Simulation summary

[r2SCAN+rVV10] isolated slab with 6 metal-atom layers built from bulk P21/c HfO2 in the (111) orientation, bare, doped with 1 Ti for Hf per 49 Å² cell, dopants in the outermost cation layer (remark: this method missed its lab check): Ti segregation energy relative to the film centre (negative if favourable) = -0.301 eV per Ti
[LDA on r2SCAN+rVV10 geometries] free-standing (010) slab of polar orthorhombic (Pca21) Hf0.5Zr0.5O2 with 6 cation layers, polar axis c, Hf and Zr in alternate planes, 2×1 cell, bare, doped with 1 Ti for Hf per 53 Å² cell, dopants in the second cation layer (remark: the same calculation in r2SCAN+rVV10 missed its lab check): Ti segregation energy relative to the film centre (negative if favourable) = -0.456 eV per Ti